We ran DFT (PBEsol) on IrNi7Si8 [Cm] and found that its shortest Si–neighbor distance in the first coordination shell is 2.246 Å and its first-shell Si bond distance (max.) is 2.714 Å.
When PdNi3Si4 [Pm] is calculated with DFT (PBE), the shortest Si–neighbor distance in the first coordination shell is 2.258 Å and the first-shell Si bond distance (max.) is 2.767 Å.
We ran DFT (PBEsol) on GeSi5N8 [Pm] and found that its shortest Si–neighbor distance in the first coordination shell is 1.720 Å and its first-shell Si bond distance (max.) is 1.758 Å.
When HfTi3Ge2Si6 [P2] is calculated with DFT (PBE), the shortest Si–neighbor distance in the first coordination shell is 2.577 Å and the first-shell Si bond distance (max.) is 3.343 Å.
We ran DFT (LDA) on GeSi2N4 [Pm] and found that its shortest Si–neighbor distance in the first coordination shell is 1.715 Å and its first-shell Si bond distance (max.) is 1.767 Å.
When Ti7NiSi8 [Cm] is calculated with DFT (PBE), the shortest Si–neighbor distance in the first coordination shell is 2.385 Å and the first-shell Si bond distance (max.) is 2.971 Å.
When Co2GeSi [P21] is calculated with DFT (PBEsol), the shortest Si–neighbor distance in the first coordination shell is 2.305 Å and the first-shell Si bond distance (max.) is 2.804 Å.
When Ti8Si7Ge [P2/m] is calculated with DFT (PBE), the shortest Si–neighbor distance in the first coordination shell is 2.615 Å and the first-shell Si bond distance (max.) is 2.918 Å.